DFT results

- Ti diffusion along the coincidence interface of Cu(111) with Ti-terminated TiN(111), domain-matched at 4:3 surface unit cells, 30° twist, TiN carrying strains of -2.4% and -2.4%: r2SCAN (remark: this method missed its lab check; an idealized interface; may depend on the cell's width) [-101] diffusion activation energy, migration plus any defect formation 1.61 eV, [1-21] diffusion activation energy, migration plus any defect formation 1.61 eV, activation energy difference relative to bulk diffusion, along the easiest direction -0.26 eV, activation enthalpy of s·δ·Dgb relative to volume diffusion, lowest-energy direction -0.51 eV
- O diffusion along the Σ7 (21-30)[0001] symmetric tilt grain boundary in hcp Ru: PBEsol (remark: the same calculation in r2SCAN missed its lab check) [0001] diffusion activation energy, migration plus any defect formation 0.76 eV, [4-510] diffusion activation energy, migration plus any defect formation 2.52 eV, activation energy difference relative to bulk diffusion, along the easiest direction -0.27 eV, activation enthalpy of s·δ·Dgb relative to volume diffusion, lowest-energy direction -2.46 eV